| crystal | symmetry | theory | result |
|---|---|---|---|
| SrNiSn2 | R-3m | r2SCAN meta-GGA | Bader volume averaged over Sr sites 21.1 Å³; Bader volume averaged over Ni sites 18.2 Å³; Bader volume averaged over Sn sites 30.6 Å³ |
| CuMnOSe | P4/nmm | r2SCAN meta-GGA | Bader volume averaged over Cu sites 11.3 Å³; Bader volume averaged over Mn sites 14.3 Å³; Bader volume averaged over O sites 13.2 Å³; Bader volume averaged over Se sites 30.2 Å³ |
| orthorhombic Bi4Mg3Ba2 | No. 64 | r2SCAN+rVV10 | Bader volume averaged over Ba sites 28.6 Å³; Bader volume averaged over Mg sites 8.7 Å³; Bader volume averaged over Bi sites 49.0 Å³ |
| cubic strontium hexafluorosilicate | No. 225 | r2SCAN meta-GGA | Bader volume averaged over Sr sites 17.8 Å³; Bader volume averaged over Si sites 2.3 Å³; Bader volume averaged over F sites 16.1 Å³ |